| formula | space group | system | method | result |
|---|---|---|---|---|
| SnPbS2 | Amm2 | fixed PbSnSe2 cell | LDA | reciprocal of the direction-averaged inverse hole effective mass 0.163 m0 |
| AlCo7 | Fm-3m | +0.8% equibiaxial strain in (001) | EAM (force field) | E_strain 0.501 meV per atom; avg. in-plane stress (+ = tension) 0.829 GPa |